Calculated properties

| formula | space group | case | method | total magnetic moment in charge state -1 [μ_B] |
|---|---|---|---|---|
| β-Ga2O3 | C2/m | Ge_Ga-V_O | HSE06 | 0 |